First-principles data

Q: What does PET-OMat-S (machine-learned potential) give for Ga₂In₃AlTe₄S₄ (#6) (remark: doubtful: the cell and its end members may not have kept one structure)?
A: The ΔE_mix vs. Pm In₂GaTe₂S₂ and Pm Al₂GaTe₂S₂ is 3.069 meV atom⁻¹.